First-principles data

Calculations on Rb3Li3As2 (R-3m) with r2SCAN+rVV10 yield an electron effective mass in the ab plane of 0.22 mₑ and a m$_e$* along c of 0.23 mₑ.
With DFT (r2SCAN), we obtain for CuGaSe$_3$Zr (Cmcm) a conduction-band effective mass along a of 0.23 mₑ, a m$_e$* along c of 5.2 mₑ and an effective electron mass in the b direction of 5.9 mₑ.
With DFT (r2SCAN), we obtain for Bi$_2$O$_7$Si$_2$ (C2/m) an effective electron mass in the b direction of 0.56 mₑ, an electron effective mass at 36° from the a axis of 0.62 mₑ and a conduction-band effective mass at 36° from the normal to the (001) plane of 1.7 mₑ.
Calculations on Ca$_3$F$_8$Tl$_2$ (C2/m) with r2SCAN+rVV10 yield a m$_e$* along c of 0.79 mₑ, an effective electron mass in the b direction of 1.4 mₑ and a m$_e$* (⊥ bc) of 2.1 mₑ.
With r2SCAN+rVV10, we obtain for Br$_8$CaGa$_2$Hg (R$\bar{3}$) an electron effective mass in the ab plane of 1.7 mₑ and a m$_e$* along c of 6.0 mₑ.
Calculations on Ba$_2$NiO$_{12}$Te$_3$ (R$\bar{3}$m) with r2SCAN+U yield an electron effective mass in the ab plane of 0.44 mₑ and a m$_e$* along c of 0.41 mₑ.
Calculations on Br$_3$PaS (C2/m) with r2SCAN+rVV10 yield an effective electron mass in the b direction of 10 mₑ.
Calculations on C$_{11}$H$_{10}$N$_2$O$_2$ (Cc) with r2SCAN+rVV10 yield a m$_e$* along c of 3.2 mₑ and a m$_e$* (⊥ bc) of 23 mₑ.
With r2SCAN+rVV10, we obtain for Br$_2$Eu$_2$Te (R$\bar{3}$m) an electron effective mass in the ab plane of 0.42 mₑ and a m$_e$* along c of 1.5 mₑ.
Calculations on C$_{10}$H$_{10}$Br$_2$HgN$_6$O$_2$ (P$\bar{1}$) with r2SCAN+rVV10 yield an electron effective mass at 7° from the a axis of 4.5 mₑ, an effective mass of electrons at an angle of 24° to the crystallographic b axis of 12 mₑ and a conduction-band effective mass at 19° from the normal to the (001) plane of 28 mₑ.
Calculations on Cl$_4$GaTl (Pnma) with r2SCAN+rVV10 yield an effective electron mass in the b direction of 0.66 mₑ, a m$_e$* along c of 2.3 mₑ and a conduction-band effective mass along a of 3.5 mₑ.
With r2SCAN+U+rVV10, we obtain for HgI$_3$Mn (P$\bar{1}$) an electron effective mass along a direction 9° from [01$\bar{1}$] of 2.1 mₑ, an electron effective mass along a direction 11° from [111] of 3.3 mₑ and an electron effective mass along a direction 20° from [1$\bar{1}$$\bar{1}$] of 6.3 mₑ.
With r2SCAN+U+rVV10, we obtain for BeCoI$_4$ (I$\bar{4}$) an electron effective mass in the ab plane of 14 mₑ and a m$_e$* along c of 8.7 mₑ.
With r2SCAN+U, we obtain for RbCr3O5 (C2/m) an electron effective mass at 3° from the a axis of 3.7 mₑ, an effective electron mass in the b direction of 4.2 mₑ and a conduction-band effective mass at 3° from the normal to the (001) plane of 47 mₑ.
Calculations on FeAsO2Cl (P21/m) with r2SCAN+U yield a m$_e$* (7° from a*) of 7.0 mₑ, a m$_e$* at 7° from c of 21 mₑ and an effective electron mass in the b direction of 23 mₑ.
With r2SCAN+rVV10, we obtain for Sr3Pm2UP6 (C2/m) an effective electron mass in the b direction of 6.4 mₑ, an electron effective mass at 12° from the a axis of 8.1 mₑ and a conduction-band effective mass at 12° from the normal to the (001) plane of 9.2 mₑ.